Simulation summary

compound	system	functional	remark	log10 of the reactive sticking probability at 300 °C, assuming no blocking by the layer
bond-breaking step MoOCl4* → MoOCl3* + Cl* on chlorine-precovered molybdenum (110), 5.3 Cl nm⁻²	1.12 nm² surface supercell	harmonic transition-state theory on rev-vdW-DF2	this method missed its lab check on clean surfaces' barriers; the layer rearranges into a higher form than its reference, and a lower one may exist	0.0